Calculated properties

DFT (PBE) run on CdHgBr4, sheet finished: computed smallest direct gap = 2.172 eV
r2SCAN+rVV10 run on Al₂Ru₄NbTi (space group R-3m), -0.5% biaxial strain parallel to (0001) finished: density of states within about 0.2 eV of the Fermi level = 0.537 states/eV per atom
SevenNet-l3i5 (machine-learned potential) run on AlAgCaLi (space group F-43m) finished: volume = 20 Å³/atom
DFT-LDA run on TaMoN2 (space group P4/mmm) finished: formation energy = -0.9 eV/atom
DFT (PBE) run on Tb2Pt3Ni4In16 (space group Cmmm) finished: lattice constant a = 12.14 Å, lattice constant b = 20.09 Å, lattice constant c = 4.395 Å
PET-OMAD-S (machine-learned potential) run on hcp Nb (remark: without LO-TO splitting) finished: highest zone-center phonon = 202 cm-1
MACE-MPA-0 (machine-learned potential) run on Zn₂Mn₃Cr₃C₂ (space group P4mm) finished: bulk modulus = 149 GPa
RPBE run on TaYO₄ (space group P-4m2) finished: hole mass (harmonic mean over directions) = 1.413 m_e
PET-OMat-S (machine-learned potential) run on Ni₆Ge₂Si (space group P-6) finished: volume = 12 Å³/atom
DFT (PBE) run on ordered ZnS₀.₅Te₀.₅ (space group P-4m2), -1.5% biaxial strain parallel to (110) finished: lowest optical phonon at the zone centre (negative if imaginary) = 66.32 cm⁻¹
vdW-DF-C09 run on Ruddlesden-Popper Ba2SnO4 (space group I4/mmm), -3.6% biaxial strain in the (001) plane finished: computed smallest direct gap = 2.893 eV
DFT (PBEsol) run on phenacite-type Ge₃N₄ finished: lattice constant a = 8.051 Å, lattice constant c = 3.082 Å, density = 5.258 g/cm³, mean distance to the nearest neighbour = 1.836 Å, shortest distance from Ge to its first shell of neighbours = 1.833 Å, longest distance from Ge to its first shell of neighbours = 1.848 Å [observed: a = 8.028, c = 3.077 Å (β); Ge3N4 (rhombohedral, R-3): density 5.25 g/cm³ (pycnometry)]